First-principles data

1. Y7Ir2Te2 (Imm2): DFT (r2SCAN) avg. Bader charge (Y) 1.38 e, avg. Bader charge (Ir) -3.17 e, avg. Bader charge (Te) -1.65 e
2. C5H5F5O2Zn (P-1): r2SCAN+rVV10 avg. Bader charge (Zn) 1.08 e, avg. Bader charge (H) 0.00 e, avg. Bader charge (C) 0.95 e, avg. Bader charge (O) -1.25 e, avg. Bader charge (F) -0.66 e
3. Hf4Pd15In (P4/mmm): DFT (r2SCAN) avg. Bader charge (Hf) 1.84 e, avg. Bader charge (Pd) -0.55 e, avg. Bader charge (In) 0.81 e
4. CeHCl5 (C2/c): r2SCAN+rVV10 avg. Bader charge (Ce) 2.21 e, avg. Bader charge (H) 0.43 e, avg. Bader charge (Cl) -0.53 e
5. C15H14O3 (Pc): r2SCAN+rVV10 avg. Bader charge (C) 0.17 e, avg. Bader charge (H) 0.06 e, avg. Bader charge (O) -1.16 e
6. NbPt3Zn2 (P4/mmm): DFT (r2SCAN) avg. Bader charge (Nb) 1.23 e, avg. Bader charge (Pt) -0.83 e, avg. Bader charge (Zn) 0.63 e
7. Nb2W6Mo3 (C2/m): DFT (r2SCAN) avg. Bader charge (Nb) 0.55 e, avg. Bader charge (W) -0.18 e, avg. Bader charge (Mo) -0.01 e
8. KFeHfS3 (P21/m): DFT (r2SCAN) avg. Bader charge (K) 0.83 e, avg. Bader charge (Fe) 0.67 e, avg. Bader charge (Hf) 2.11 e, avg. Bader charge (S) -1.21 e